Calculated properties

According to DFT (LDA), InGaSb2 in P4/mmm (+1% uniaxial strain along [110]) has a volume per atom of 25 Å³/atom.
According to DFT-PBEsol, CsIF6 in R-3m has a bulk modulus K of 10 GPa.
According to SCAN, TaRuAl in Amm2 has a volume per atom of 15 Å³/atom.
At the DFT (r2SCAN) level, MgTaCu₄ in F4̄3m shows a volume per atom of 14 Å³/atom.